crystal & case & functional & product-state bond length of the newly formed Ti–O bond [Å] \\
\hline
hydroxylated α-Al2O3(0001), with 15.3 bridging OH per nm² & reaction O-H* + TiCl4 → O-TiCl3* + HCl (first ligand exchange), 1.37 nm² cell & r²SCAN+rVV10 & 1.70 \\
hydroxylated monoclinic HfO2(-111) surface with terminal and bridging OH densities of 2.3 and 2.3 nm⁻², respectively & reaction O-H* + TiCl4 → O-TiCl3* + HCl (first ligand exchange), 1.31 nm² supercell & r²SCAN+rVV10 & 1.73 \\